{"formula": "ordered Bi2Te1.5Se1.5", "case": "neutral tellurium vacancy defect (Vac_{Te}) (3-fold site) in a sheet, 20-atom simulation cell", "xc": "DFT (PBE)", "height between the outermost atoms [Å]": 7.417, "mean outward shift of the defect site's first shell of neighbours [Å]": -0.091, "largest shift of a host atom [Å]": 0.329}